Computed values

| crystal | symmetry | method | remark | highest phonon wavenumber at q = 0 (without LO–TO splitting) [cm⁻¹] |
|---|---|---|---|---|
| BaSiTe₃ | P-1, triclinic | PBEsol | without LO-TO splitting | 377 |
| Mo3N2 | R-3c | PBEsol | without LO-TO splitting | 625 |